{"compound": "PtVSe₂Te₂", "space_group": "P2/m", "system": "on the lattice of WPtSe2Te2", "method": "r²SCAN+rVV10", "magnetization M [μB/atom]": 0.30}
{"compound": "VAsCl", "space_group": "P3m1", "method": "MS2", "magnetization M [μB/atom]": 0.30}
{"compound": "RuHfSr₂O₆", "space_group": "P4/mmm", "system": "at 2 GPa", "method": "PBE", "remark": "doubtful", "magnetization M [μB/atom]": 0.15}
{"compound": "SnVSe₂S₂", "space_group": "P3m1", "method": "r²SCAN", "magnetization M [μB/atom]": 0.17}
{"compound": "Co₂RhRu", "space_group": "Cm", "method": "TPSS", "magnetization M [μB/atom]": 0.83}
{"compound": "CrK₃Ge₂O₇", "space_group": "C2/c", "method": "r²SCAN", "magnetization M [μB/atom]": 0.00}
{"compound": "Cr₂LiNaF₈", "space_group": "Immm", "system": "+2.4% biaxial strain in the (100) plane", "method": "PBEsol", "magnetization M [μB/atom]": 0.50}
{"compound": "AlFeLa₂O₆", "space_group": "P4/mmm", "system": "at 20 GPa", "method": "PBE", "magnetization M [μB/atom]": 0.23}
{"compound": "SnCo₂V", "space_group": "Fm3̄m", "method": "r²SCAN", "magnetization M [μB/atom]": 0.75, "experiment": "saturation moment per atom = 0.302 μB (L2_1 Heusler)"}
{"compound": "AlCoTlF₆", "space_group": "P321", "method": "PBE+U", "magnetization M [μB/atom]": 0.33}
{"compound": "ZnAuMn₂", "space_group": "P4/mmm", "system": "+2% uniaxial strain along [110], other dimensions held", "method": "PBEsol", "magnetization M [μB/atom]": 0.00}
{"compound": "VMnO₄", "space_group": "P2₁/c", "system": "+2.4% biaxial strain in the (010) plane", "method": "WC", "magnetization M [μB/atom]": 0.67}
{"compound": "NaCl-type GdN", "method": "PBE", "magnetization M [μB/atom]": 3.50, "experiment": "saturation moment per atom = 3.5 μB"}
{"compound": "Ru2FeSi", "space_group": "Fm-3m", "method": "WC", "magnetization M [μB/atom]": 0.92}
{"compound": "Co₂Pt₃Fe", "space_group": "Pmmm", "method": "WC", "magnetization M [μB/atom]": 1.33}
{"compound": "RhNiPb₃O₆", "space_group": "R3̄c", "method": "r²SCAN", "magnetization M [μB/atom]": 0.09}